First-principles data

crystal & space group & system & functional & remark & highest zone-center phonon frequency [cm-1] \\
\hline
LiO$_{4}$PZn & I$\bar{4}$, #82 & - & HSE06 & without LO-TO splitting & 1042 \\
AsNbS & Immm, #71 & - & PBEsol & without LO-TO splitting & 320 \\
Nb$_{2}$Pd$_{3}$ & Immm, #71 & [010] axis strained uniaxially by -3% & MACE-MPA-0 (machine-learned potential) & without LO-TO splitting & 184 \\
BiSbIn2O6 & Pmn21 & +1% uniaxial strain along [001] & r²SCAN & without LO-TO splitting & 572 \\
Ag$_{2}$Li$_{2}$Se$_{4}$Ti & C222, #21 & - & PBEsol & without LO-TO splitting & 331 \\
TiGaO3 & R-3 & - & PBEsol & without LO-TO splitting & 638 \\
F$_{6}$SrV & R$\bar{3}$m, #166 & at the lattice parameters of BaVF$_{6}$ & SevenNet-0 (machine-learned potential) & without LO-TO splitting & 548 \\
GeCl4 & C2/c & at 3 GPa & HSE06+D3(BJ) & without LO-TO splitting & 475 \\
AuCuIn$_{2}$O$_{4}$ & P$\bar{6}$m2, #187 & external pressure of 4 GPa & r²SCAN & without LO-TO splitting & 730 \\
AgAs$_{2}$CdLa & P3m1, #156 & at the lattice parameters of LaAgCdP$_{2}$ & PBEsol & without LO-TO splitting & 202 \\
Nb2CSb & P63/mmc & on the lattice of Hf2CSb & HISS & without LO-TO splitting & 579 \\
GdYIr3Ga & R3m & at 4 GPa & PET-OMat-S (machine-learned potential) & without LO-TO splitting & 279 \\